LAK with a full core hole on r²SCAN geometries predicts that the O atom (of those within 4 Å) whose 1s level changes most at an O vacancy (charge 0) in amorphous oxide with a metal composition of In:Ga:Zn = 5:1:3 (remark: such values missed their lab check; a learned potential made the glass; some sites may ionize in a larger cell; some sites aren't minima in HSE06) has a change in centroid energy of an atom's O K-edge absorption on introducing the defect, average of 15 sites of -0.07 eV, a shift in the center of gravity of the O K-edge absorption spectrum relative to the same atom in the defect-free structure, lowest value among 15 sites of -0.39 eV, an O K-edge XANES centroid shift vs. the same atom without the defect (max of 15 sites) of 0.21 eV and a SD (1σ) of the shift in O K-edge XANES centroid energy over 15 sites of 0.19 eV.